crystal & case & method & remark & vertical optical emission energy, defect to valence band, charge -1 before capture [eV] \\
\hline
monoclinic HfO2 & H_i–F_O, on O bonded to 3 Hf at 2.08 Å on average, magnetization 0 μB per cell at charge 0 and 1 μB per cell at charge -1 & hybrid DFT (HSE06) & one charge is never the lowest (negative U); the host also self-traps holes; such energies were too low in their lab check & 4.63 \\